Calculated properties

Formula  Space group  Case  Method  Remark  Result
cubic Ag₇Al  Fm3̄m  Si_{Al} defect, 1 out of 4  DFT (r2SCAN)  -  electronic density of states near the Fermi level (within about 0.4 eV) 0.230 states/eV per atom
ZrNiAl  P-62m  Au substituting for Ni (6-fold site), 16.7% Au  DFT (r2SCAN)  -  electronic density of states near the Fermi level (within about 0.4 eV) 0.617 states/eV per atom
Rh3Al  I4/mmm  Ge substituting for Al, 1 in 8  DFT (PBEsol)  -  electronic density of states near the Fermi level (within about 0.4 eV) 0.881 states/eV per atom
triclinic Mn₄ZrTiSe₈  P1̄  -  MS-PBEl  -  electronic density of states near the Fermi level (within about 0.4 eV) 0.309 states/eV per atom; spin polarization near the Fermi level 73.02 %; largest single-site spin moment (m_max) 4.327 μB
Ag4Zn2Al  Cmmm  neutral Ag vacancy (10-fold site), 28-atom cell  DFT (PBEsol)  doubtful  electronic density of states near the Fermi level (within about 0.4 eV) 0.300 states/eV per atom
trigonal Ti₂AgAl₃  P3m1  -  DFT (r2SCAN)  -  electronic density of states near the Fermi level (within about 0.4 eV) 0.633 states/eV per atom
tetragonal FeCoPd₂P₂  P4̄m2  As_{P} defect, 1 out of 8  DFT (r2SCAN)  -  electronic density of states near the Fermi level (within about 0.4 eV) 0.573 states/eV per atom
Sc4Pd2Al  R-3m  -  v2-sregTM  -  electronic density of states near the Fermi level (within about 0.4 eV) 0.873 states/eV per atom
Mg3Y3IrPt2  P31m  neutral Mg vacancy, 27-atom cell  DFT-LDA  -  electronic density of states near the Fermi level (within about 0.4 eV) 0.627 states/eV per atom
triclinic In₄Al₄S₇I  P1  closely spaced dopants  rMS-RPBEl  -  electronic density of states near the Fermi level (within about 0.4 eV) 0.056 states/eV per atom
trigonal Co₂AlSi₂  P3̄m1  Cr_{Al} defect, 1 out of 6  DFT (PBEsol)  -  electronic density of states near the Fermi level (within about 0.4 eV) 0.427 states/eV per atom; spin polarization near the Fermi level 23.31 %; total magnetic moment per cell 1.232 μB; largest single-site spin moment (m_max) 1.348 μB
tetragonal FeMnAl₂  P4/mmm  -  DFT (PBEsol)  -  electronic density of states near the Fermi level (within about 0.4 eV) 0.896 states/eV per atom; spin polarization near the Fermi level -44.40 %; largest single-site spin moment (m_max) 2.176 μB